Simulation summary

Task: estimate the PET-OMat-S (machine-learned potential) result for Er$_{2}$CH$_{2}$ (space group #119).
Answer: min. optical phonon freq. at Γ (imag. as negative) 101.6 cm⁻¹

Task: estimate the CHGNet 0.3.0 (machine-learned potential) result for TeMoO6 (space group P4/mmm).
Answer: min. optical phonon freq. at Γ (imag. as negative) -158.4 cm⁻¹

Task: estimate the revPBE result for WTiO4 (space group Cmmm).
Answer: min. optical phonon freq. at Γ (imag. as negative) 142.3 cm⁻¹

Task: estimate the PBE+D3(BJ) result for HfSn$_{2}$S$_{6}$ (space group #164).
Answer: min. optical phonon freq. at Γ (imag. as negative) 20.45 cm⁻¹, average high-frequency dielectric constant 8.152 and isotropically averaged refractive index n(λ → ∞) 2.855

Task: estimate the MACE-MPA-0 (machine-learned potential) result for HfTaC2 (space group P2/m).
Answer: min. optical phonon freq. at Γ (imag. as negative) 102.0 cm⁻¹

Task: estimate the PBEsol result for zinc-blende cuprous chloride (space group #216) (under uniaxial strain of +4.5% in the [110] direction).
Answer: min. optical phonon freq. at Γ (imag. as negative) 145.8 cm⁻¹

Q: What does GFN1-xTB (tight binding) give for MnP-type nickel monosilicide (under biaxial strain of +2% in the (001) plane) (remark: doubtful: it relaxed to a cell whose proportions differ from the given one's by over 8%)?
A: The min. optical phonon freq. at Γ (imag. as negative) is 58.45 cm⁻¹.

Task: estimate the MACE-MPA-0 (machine-learned potential) result for Cd2SeTe (space group P-4m2).
Answer: min. optical phonon freq. at Γ (imag. as negative) 35.56 cm⁻¹

Task: estimate the PET-OMat-S (machine-learned potential) result for AuAgCo2In2 (space group P-6m2) (remark: not the ground state).
Answer: min. optical phonon freq. at Γ (imag. as negative) -49.19 cm⁻¹

Q: What does SevenNet-l3i5 (machine-learned potential) give for ReZnPb$_{2}$O$_{6}$ (space group #225)?
A: The min. optical phonon freq. at Γ (imag. as negative) is -122.7 cm⁻¹.

Q: What does PET-MAD-S 1.6 (machine-learned potential) give for Ge$_{4}$Sn (space group #119)?
A: The min. optical phonon freq. at Γ (imag. as negative) is 46.89 cm⁻¹.

Task: estimate the r2SCAN result for HfO2 (space group P42/nmc).
Answer: min. optical phonon freq. at Γ (imag. as negative) 58.31 cm⁻¹

Task: estimate the PET-OMat-S (machine-learned potential) result for HfRuN2 (space group P3m1).
Answer: min. optical phonon freq. at Γ (imag. as negative) -90.57 cm⁻¹

Q: What does GFN1-xTB (tight binding) give for tetragonal platinum monosulfide (under biaxial strain of -3% in the (100) plane)?
A: The min. optical phonon freq. at Γ (imag. as negative) is 75.53 cm⁻¹.

Task: estimate the PBE result for PdK$_{2}$C$_{2}$ (space group #164) (+2.4% axial strain along [0001] at fixed cross-section).
Answer: min. optical phonon freq. at Γ (imag. as negative) 52.71 cm⁻¹

Q: What does PBEsol give for stannite Cu2CdSnSe4 (space group I-42m) (-2.4% biaxial strain in the (001) plane, other dimensions held)?
A: The min. optical phonon freq. at Γ (imag. as negative) is 36.15 cm⁻¹.

Task: estimate the PET-OMAD-S+D3(BJ) (machine-learned potential) result for AlGaAsSb (space group #160).
Answer: min. optical phonon freq. at Γ (imag. as negative) 53.21 cm⁻¹

Task: estimate the PET-OMat-S (machine-learned potential) result for CoNi2TeO6 (space group R3).
Answer: min. optical phonon freq. at Γ (imag. as negative) 148.9 cm⁻¹

Task: estimate the AM05 result for L10 PtNi (space group P4/mmm) (at 16 GPa).
Answer: min. optical phonon freq. at Γ (imag. as negative) 225.0 cm⁻¹

Task: estimate the EAM (force field) result for NiPt$_{2}$Fe (space group #47).
Answer: min. optical phonon freq. at Γ (imag. as negative) 68.47 cm⁻¹

Q: What does PBEsol give for Mg$_{4}$SeTe$_{3}$ (space group #6)?
A: The min. optical phonon freq. at Γ (imag. as negative) is 37.36 cm⁻¹, the average high-frequency dielectric constant is 5.463 and the isotropically averaged refractive index n(λ → ∞) is 2.337.

Task: estimate the PBE result for AlGaN$_{2}$ (space group #156) (-2.25% axial strain along [0001] at fixed cross-section).
Answer: min. optical phonon freq. at Γ (imag. as negative) 183.3 cm⁻¹

Task: estimate the PET-MAD-S 1.6 (machine-learned potential) result for Sn$_{3}$P$_{4}$ (space group #176).
Answer: min. optical phonon freq. at Γ (imag. as negative) -92.29 cm⁻¹

Q: What does PET-OMat-S+D3(BJ) (machine-learned potential) give for GaIn$_{5}$P$_{6}$ (space group #156)?
A: The min. optical phonon freq. at Γ (imag. as negative) is 33.29 cm⁻¹.